Calculated properties

We ran TASK on a C dangling bond (backed by three Si, a C adatom over a second-layer C) near the interface of nitrided SiO2 on the polar faces of 4H-SiC (0.4 Å into the amorphous SiO2 from interface 1, the Si face, (0001), of 4H-SiC against nitrided SiO2) (remark: one site in one model; shallow levels aren't counted) and found that its equilibrium charge state for EF = E_VBM of 4H-SiC is 1 e and its most stable charge state when EF lies at the CBM of 4H-SiC is -1 e.